Calculated properties

| Crystal | Symmetry | Theory | Result |
|---|---|---|---|
| Rh2(SO4)3 | R-3 | r2SCAN | highest polar longitudinal optical phonon frequency 1248 cm^-1 |
| Cu2CdSnTe2S2 | Fmm2 | r²SCAN+rVV10 | phonon band centre 146 cm^-1; Debye temperature from the first moment of the phonon density of states 281 K; maximum phonon gap width Δω<sub>max</sub> 34 cm^-1; zero-point vibrational energy (ZPVE) 27.2 meV atom⁻¹; specific heat at constant volume at 298 K 0.279 J/(g K) |